formula & space group & method & result & lab value \\
\hline
monoclinic SrCrO$_3$ & P2$_1$/m, monoclinic & r2SCAN+U & gap slope with pressure 2.5 meV/GPa; theoretical gap slope with log volume -0.40 eV; theoretical least direct gap slope with log volume -0.40 eV; log moment slope with log volume 0.50; hydrostatic bulk modulus 159 GPa & SrCrO3 (perovskite, Pm-3m): bulk modulus 178 GPa (298 K, high-pressure x-ray diffraction) \\
tetragonal Ca$_4$SbAsO & I4mm, tetragonal & hybrid DFT (HSE06) & theoretical band gap 1.8 eV & - \\